Calculated properties

A K-on-Mg substitution in MgO in Fm-3m was studied in hybrid DFT (HSE06) (remark: a further charge may be stable; not checked against measurements), where its highest stable charge state equals 0.00 e and its minimum stable charge state equals -1 e. A Si-on-As substitution in monoclinic As<sub>2</sub>Se<sub>3</sub> in P2<sub>1</sub>/c (on the 4e site with 3 Se neighbours at a mean 2.42 Å) was studied in hybrid DFT (HSE06) (remark: a further charge may be stable; not checked against measurements), where its highest stable charge state equals 1 e and its minimum stable charge state equals -1 e. Within r2SCAN+rVV10 with HSE06 band edges, a Cl-on-Se substitution in Ge<sub>4</sub>SSe<sub>3</sub> in P-1 (an ordered alloy, on the 2i site with 3 Ge neighbours at a mean 2.56 Å) (remark: this method missed its lab check) is found to have a highest stable charge state of 1 e and a minimum stable charge state of -1 e. Within hybrid DFT (HSE06), Sb on Ta's site in ferroelectric LiTaO3 in R3c (remark: the carriers may be the host's own; a charge may not be stable; a further charge may be stable) is found to have a highest stable charge state of 2 e. Gd on Al's site in alpha-Al2O3 in R-3c was studied in r2SCAN with HSE06 band edges, where its highest stable charge state equals 1 e and its minimum stable charge state equals 0.00 e. Within r2SCAN with HSE06 band edges, a B-on-O substitution in bixbyite Dy<sub>2</sub>O<sub>3</sub> (remark: a further charge may be stable) is found to have a highest stable charge state of 5 e. The Cr interstitial in tetragonal OSn was studied in DD-RSH-CAM (remark: a lower state may be missing; this method missed its lab check), where its highest stable charge state equals 1 e and its minimum stable charge state equals 0.00 e. Ag on Mo's site in 2H-MoS2 in P63/mmc was studied in DD-RSH-CAM (remark: a further charge may be stable), where its highest stable charge state equals 0.00 e. A Rh-on-Zn substitution in GaInO<sub>4</sub>Zn in R3m was studied in hybrid DFT (HSE06) (remark: a further charge may be stable), where its highest stable charge state equals 3 e and its minimum stable charge state equals 0.00 e. The Cr interstitial in t-Te was studied in DD-RSH-CAM (remark: a lower state may be missing; a charge may not be stable; a further charge may be stable; this method missed its lab check), where its highest stable charge state equals 2 e. Interstitial Ar in ZrO2 in P42/nmc was studied in DD-RSH-CAM (remark: a lower state may be missing; the carriers may be the host's own; a further charge may be stable; this method missed its lab check), where its highest stable charge state equals 4 e and its minimum stable charge state equals -1 e. Within hybrid DFT (HSE06), S on O's site in HfZrO4 in P21 (an ordered alloy, on the 2a site with 2 Zr + 1 Hf + 1 O neighbours at a mean 2.21 Å) (remark: a further charge may be stable; a charge may not be stable) is found to have a highest stable charge state of 4 e and a minimum stable charge state of -2 e. Hg on Ga's site in wurtzite GaN in P63mc was studied in r2SCAN with HSE06 band edges (remark: this method missed its lab check), where its highest stable charge state equals 0.00 e and its minimum stable charge state equals -1 e. A Be-on-Al substitution in Al<sub>2</sub>MgO<sub>4</sub> spinel in Fd-3m was studied in DD-RSH-CAM (remark: a lower state may be missing; a further charge may be stable; this method missed its lab check), where its highest stable charge state equals 1 e and its minimum stable charge state equals -1 e. Within r2SCAN with HSE06 band edges, interstitial Cr in B4C in Cm (remark: a lower state may be missing; a charge may not be stable) is found to have a highest stable charge state of 3 e. A Fe-on-In substitution in ZB AsIn was studied in hybrid DFT (HSE06) (remark: this method missed its lab check), where its highest stable charge state equals 0.00 e and its minimum stable charge state equals -1 e. C on Al's site in YAl3N4 in Cm (an ordered alloy, on the 2a site with 4 N neighbours at a mean 1.96 Å) was studied in r2SCAN with HSE06 band edges (remark: a further charge may be stable; this method missed its lab check), where its highest stable charge state equals 1 e and its minimum stable charge state equals -1 e. Within r2SCAN with HSE06 band edges, the N interstitial in polar orthorhombic HfO<sub>2</sub> in Pca2<sub>1</sub> (remark: a lower state may be missing; a further charge may be stable) is found to have a highest stable charge state of 3 e and a minimum stable charge state of -3 e. A Ti-on-Ga substitution in α-Ga<sub>2</sub>O<sub>3</sub> in R-3c was studied in DD-RSH-CAM (remark: a further charge may be stable; this method missed its lab check), where its highest stable charge state equals 1 e and its minimum stable charge state equals 0.00 e. Within DD-RSH-CAM, a C-on-Ga substitution in CuAu-I AlAs<sub>2</sub>Ga (an ordered alloy) (remark: this method missed its lab check) is found to have a highest stable charge state of 1 e and a minimum stable charge state of -1 e. Within hybrid DFT (HSE06), the Na interstitial in C-type O<sub>3</sub>Sc<sub>2</sub> (remark: a lower state may be missing; the carriers may be the host's own; a further charge may be stable; this method missed its lab check) is found to have a highest stable charge state of 1 e and a minimum stable charge state of 0.00 e. Hf on Cd's site in wurtzite CdSe in P63mc was studied in hybrid DFT (HSE06) (remark: a further charge may be stable), where its highest stable charge state equals 2 e and its minimum stable charge state equals 0.00 e. A P-on-Si substitution in 4H-CSi (on the 2a site with 4 C neighbours at a mean 1.88 Å) was studied in r2SCAN with HSE06 band edges (remark: this method missed its lab check), where its highest stable charge state equals 1 e and its minimum stable charge state equals 0.00 e. A S-on-P substitution in AsIn<sub>4</sub>P<sub>3</sub> in P-43m (an ordered alloy) was studied in hybrid DFT (HSE06) (remark: this method missed its lab check), where its highest stable charge state equals 1 e and its minimum stable charge state equals 0.00 e.